Crystal; Space group; Case; Method; Result; experimental value
L12 SnPt3; #221; copper substitutional on tin, 12.5% Cu doping; PBEsol; density of states within about 0.4 eV of the Fermi level 0.509 states/eV per atom; -
CaAu5Ge2; Immm; -; r2SCAN-L; density of states within about 0.4 eV of the Fermi level 0.326 states/eV per atom; -
Al4Ga2PdY; #123; neutral gallium self-interstitial, 32-atom simulation cell; LDA; density of states within about 0.4 eV of the Fermi level 0.259 states/eV per atom; -
Co3FeSc2; #166; -; r2SCAN+rVV10; "density of states within about 0.4 eV of the Fermi level 0.688 states/eV per atom; spin polarisation near the Fermi level -43.54 %; largest spin moment on one atom 2.596 μB"; -
Ge2SbSe3; #2; arsenic substitutional on germanium (3-fold site), 1 out of 12; TM; density of states within about 0.4 eV of the Fermi level 0.208 states/eV per atom; -
Ni2PdGe4; #166; neutral germanium vacancy (10-fold site), 28-atom simulation cell; HSE06; density of states within about 0.4 eV of the Fermi level 0.269 states/eV per atom; -
Ge10SiC; #8; -; AM05; density of states within about 0.4 eV of the Fermi level 0.089 states/eV per atom; -
Sn4Pd2Sb; #166; copper substitutional on palladium, 1 out of 8; LDA; density of states within about 0.4 eV of the Fermi level 0.463 states/eV per atom; -
Cu2Ag; #227; neutral silver vacancy, 24-atom simulation cell; r2SCAN; density of states within about 0.4 eV of the Fermi level 0.293 states/eV per atom; -
YLa3Sb4; #65; -; HSE06; density of states within about 0.4 eV of the Fermi level 0.091 states/eV per atom; -
Pd6Al5; C2/m; Cu substituting for Pd (13-fold site), 1 in 18; PBEsol; density of states within about 0.4 eV of the Fermi level 0.370 states/eV per atom; -
MgPd5Ga; P4/mmm; neutral Pd vacancy (11-fold site), 28-atom cell; PBEsol; density of states within about 0.4 eV of the Fermi level 0.650 states/eV per atom; -
AuPd3Ca2Si4; #115; -; r2SCAN; density of states within about 0.4 eV of the Fermi level 0.441 states/eV per atom; -
anti-CdI2-type Ti2O; P-3m1; Nb substituting for Ti, 1 in 18; GFN1-xTB (tight binding); density of states within about 0.4 eV of the Fermi level 2.467 states/eV per atom; -
Rb2NaMgF6; I4/mmm; -; PBEsol; density of states within about 0.4 eV of the Fermi level 1.430 states/eV per atom; -
Ni4Co2Fe3Mn3; #99; -; r2SCAN; "density of states within about 0.4 eV of the Fermi level 0.805 states/eV per atom; spin polarisation near the Fermi level -20.39 %; largest spin moment on one atom 3.409 μB"; -
SnCu2SrSb2; #164; -; HSE06; density of states within about 0.4 eV of the Fermi level 0.125 states/eV per atom; -
Zr2TaVGe2; Immm; -; MS-PBEl; density of states within about 0.4 eV of the Fermi level 0.547 states/eV per atom; -
CuMoTiZr; #216; -; HSE06; density of states within about 0.4 eV of the Fermi level 0.611 states/eV per atom; -
V8Rh; I4/mmm; Fe substituting for V (next to 8 V), 1 in 24; r2SCAN+rVV10; density of states within about 0.4 eV of the Fermi level 0.974 states/eV per atom; -
Pt2PTe3; #164; -; optB88-vdW; density of states within about 0.4 eV of the Fermi level 0.360 states/eV per atom; -
AuYMg2; #216; -; HSE06; density of states within about 0.4 eV of the Fermi level 0.397 states/eV per atom; -
Ga3In3N4As2; #156; silicon substitutional on gallium (site 2 of 3), 1 out of 9; LDA; density of states within about 0.4 eV of the Fermi level 0.158 states/eV per atom; -
neptunium phosphide (NpP); #225; -; r2SCAN; "density of states within about 0.4 eV of the Fermi level 1.132 states/eV per atom; spin polarisation near the Fermi level 69.70 %; largest spin moment on one atom 3.504 μB"; ordered moment 2.3 μB (NaCl type, for Np, larger of two moments in 3+3- structure)
Sn3TaS6Se2; #6; -; LDA; density of states within about 0.4 eV of the Fermi level 0.185 states/eV per atom; -
Au5In2; C2/c; -; PBEsol; density of states within about 0.4 eV of the Fermi level 0.284 states/eV per atom; -
PtIrGe; #216; nickel substitutional on platinum, 1 out of 8; PBEsol; density of states within about 0.4 eV of the Fermi level 0.357 states/eV per atom; -
RuTaGe; #187; neutral germanium vacancy, 36-atom simulation cell; PBEsol; density of states within about 0.4 eV of the Fermi level 0.600 states/eV per atom; -
Ga4CoRuSc3; #143; -; PBEsol; density of states within about 0.4 eV of the Fermi level 0.557 states/eV per atom; -
Hf4SeS; #187; -; TPSS; density of states within about 0.4 eV of the Fermi level 0.461 states/eV per atom; -
SnZr3Te8; #186; neutral interstitial argon atom, 24-atom simulation cell; PBEsol; density of states within about 0.4 eV of the Fermi level 0.441 states/eV per atom; -
Ta3Hf; #123; -; r2SCAN; "density of states within about 0.4 eV of the Fermi level 1.415 states/eV per atom; shear modulus (Hill average) 51.55 GPa; Young's modulus (Hill average) 140.5 GPa; energy of mixing from Ta and Hf in the Im-3m structure 71.49 meV/atom; Poisson's ratio (Hill average) 0.363; longitudinal speed of sound in a polycrystal 3.891 km/s"; -